Calculated properties

formula, space group, method, remark, excess enthalpy over a mechanical mixture of Pmc21 Pt₂GeSi and Pmc21 Pd₂GeSi [meV atom⁻¹]
Pd3PtGe2Si2, Pm, r2SCAN, doubtful: it includes the strain energy of another functional's geometry, -12.34